formula	symmetry	functional	volume [Å³/atom]
NbTaCd4O9	P3c1	PBEsol	13.0
Sc4Sb2AsP	P-3m1	PBEsol	21.7